Simulation summary

We ran PBEsol on RbTmO2 [R-3m] and found that its unit cell dimension a is 3.425 Å, its c lattice constant is 19.20 Å, its crystal density is 7.314 g/cm3, its average distance from each atom to its closest neighbor is 2.422 Å and its shortest interatomic distance is 2.271 Å. Experimentally, RbTmO2 (R-3m) has a = 3.44, c = 19.4 Å (α-NaFeO2 type).
When oxygen on the fluorine site (OF) (site 3 of 3) in orthorhombic AgF5Mg2 [#63] (1 in 30) is calculated with HSE06, the unit cell dimension a is 3.872 Å, the unit cell dimension b is 10.34 Å, the c lattice constant is 10.08 Å, the ⟨dNN⟩ (dopant site, 2-fold coordination) is 2.049 Å and the ΔV/V (per-atom volumes) is -0.591 %.